Calculations on Ga substituting for Cd in Pb3CdSeTe3 in Pmmm (1 in 4) with hybrid DFT (HSE06) yield a calculated ε(lowest unoccupied) − ε(highest occupied) of 0.000 eV.
Calculations on a neutral boron-on-magnesium antisite in ZnIr5Mg2B2 in P4/mbm, No. 127 (40-atom supercell, referenced to the pure elements) with BEEF-vdW (remark: doubtful: it includes the strain energy of another functional's geometry) yield a ΔE_f of 3.13 eV.
With TM, we obtain for mercury replacing silver (next to 4 Ag and 8 Pd) in CuAg3Pd4 in C2/m, No. 12 (substitution level 1/12) (remark: doubtful: it includes the strain energy of another functional's geometry) an energy of substitution of -0.42 eV.
With hybrid DFT (HSE06), we obtain for bismuth replacing silicon (9-fold site) in Ni6LaSi4 in P-6m2, No. 187 (substitution level 1/12) an energy of substitution of 2.23 eV.
Calculations on a 2D sheet of FeMnS2 in P-4m2, No. 115 (N = 4 layers) with r²SCAN+D3(BJ) yield a DOS within ~0.2 eV of E_F of 0.889 states/eV per atom, a DOS spin polarization near E_F of -6.68 % and a highest spin magnetic moment among all atomic sites of 3.644 Bohr magnetons.
With DFT (PBEsol), we obtain for Si substituting for S in zinc-blende CdS in F-43m (1 in 16) an energy of substitution of 4.23 eV.
Calculations on Tl2MgSiTeSe3 in Cm, No. 8 with hybrid DFT (HSE06) yield a mean atomic volume of 29.2 Å^3/atom.
With hybrid DFT (HSE06), we obtain for Li7KO4 in P-43m, No. 215 a heat of formation of -1.54 eV per atom.